Simulation summary

crystal	system	functional	remark	workfunction [eV]
WPt2Se6	two-dimensional (2D) nanosheet, on the lattice of WPt2S6	RPBE	-	4.30
NbSSe	two-dimensional (2D) nanosheet, -0.75% uniaxial strain in its plane, at right angles to a shortest lattice vector	DFT (r2SCAN)	doubtful	5.79
ZrSeTe	two-dimensional (2D) nanosheet, on the lattice of MoSeTe	DFT (r2SCAN)	doubtful	4.64
NbSe2	sheet, -1.2% uniaxial strain in its plane, at right angles to a shortest lattice vector	DFT (PBEsol)	-	5.56
TaWSe4	sheet, +0.75% biaxial strain in its plane	DFT-LDA	-	5.59
NbWS2Se2	two-dimensional (2D) nanosheet	r²SCAN+SOC	doubtful	5.52
TiSSe	sheet	hybrid DFT (HSE06)	doubtful: this k-mesh is coarse for a metal	5.20
HfSnSe2Te2	sheet	DFT (r2SCAN)	-	5.61
ordered ReS1.5Se0.5	two-dimensional (2D) nanosheet, on the lattice of W2S3Se	WC	doubtful	4.70
HfTiSe2Te2	two-dimensional (2D) nanosheet, +0.5% uniaxial strain along a shortest lattice vector	DFT (PBE)	doubtful	4.83
ZrSnSe2Te2	sheet, +4.8% uniaxial strain along a shortest lattice vector, other dimensions held	DFT (PBE)	-	5.44
ZnSc2S4	two-dimensional (2D) nanosheet, on the lattice of ZnIn2S4	HSE03	doubtful	6.96